Compound  System  Method  Remark  Thermochemical threshold energy at 0 K [eV]
gas-phase dissociative ionization e⁻ + AlH3(py) → AlH2(py) + H⁺ + 2 e⁻  py: pyridine  ωB97M-V//ωB97X-D3(BJ)  not checked against measurements  16.84
gas-phase dissociative ionization e⁻ + GeEtCl → GeCl⁺ + C2H5 + 2 e⁻  -  ωB97M-V//ωB97X-D3(BJ)  not checked against measurements  9.84
gas-phase dissociative ionization e⁻ + MoMeF → MoF⁺ + CH3 + 2 e⁻  -  PBE0-D3(BJ)//ωB97X-D3(BJ)  not checked against measurements  10.45
gas-phase dissociative ionization e⁻ + ZrCl4(PMe3) → ZrCl3(PMe3)⁺ + Cl + 2 e⁻  -  PBE0-D3(BJ)//ωB97X-D3(BJ)  not checked against measurements  10.47
gas-phase dissociative electron attachment e⁻ + LaCl2(OiPr) → LaCl(OiPr)⁻ + Cl  -  B2GP-PLYP-D3(BJ)//ωB97X-D3(BJ)  not checked against measurements  4.32
gas-phase dissociative ionization e⁻ + nBu → CH3CH2CH2CH⁺ (rearranged) + H + 2 e⁻  parent molecule: butyl radical  ωB97M-V//ωB97X-D3(BJ)  not checked against measurements  10.69
EI fragmentation C₄H₂ + e⁻ → [CH]⁺ + CHCC + 2e⁻ (gas phase)  parent molecule: butadiyne  r2SCAN-D4//ωB97X-D3(BJ)  -  19.72
the gas-phase ion-pair formation e⁻ + CoF(OH) → CoF⁺ + OH⁻ + e⁻  -  B2GP-PLYP-D3(BJ)//ωB97X-D3(BJ)  not checked against measurements; an electronic state is unsure  11.14